First-principles data

| Crystal | Space group | Theory | Remark | Formation enthalpy [eV per atom] |
|---|---|---|---|---|
| Ga4AlBAs6 | P3m1 | DFT (PBEsol) | - | -0.18 |
| In₄GaP₄As | I4̄m2 | mBEEF | - | -0.32 |
| Ba₃HfGeO₇ | I4mm | DFT (r2SCAN) | - | -3.06 |
| Cu₂TiSeTe₂ | Cmc2₁ | PET-OMat-S (machine-learned potential) | - | -0.40 |
| Hg₅Se₂Te₃ | Immm | PET-OMat-S (machine-learned potential) | - | -0.01 |
| W₂MnPtNi₂ | P4mm | vdW-DF-cx | not the ground state; doubtful: it includes the strain energy of another functional's geometry | 0.00 |
| C₂H₆Cl₂STe | P2₁ | DFT (PBEsol) | doubtful: it includes the strain energy of another functional's geometry | -0.29 |
| Rb₂KHg₃Sb₂ | R3̄m | MACE-MPA-0 (machine-learned potential) | doubtful: it relaxed to a cell whose proportions differ from the given one's by over 8% | -0.17 |
| CsRbI₂O₆ | Pm | MACE-MPA-0+D3(BJ) (machine-learned potential) | - | -1.30 |
| TaMoN₂ | P6̄m2 | TM | - | -0.78 |
| Ir₂BC | P6̄m2 | SevenNet-l3i5 (machine-learned potential) | - | 0.45 |
| Al₈N₃As₄Sb | P3m1 | MACE-MPA-0 (machine-learned potential) | doubtful: it relaxed to a cell whose proportions differ from the given one's by over 8% | -0.47 |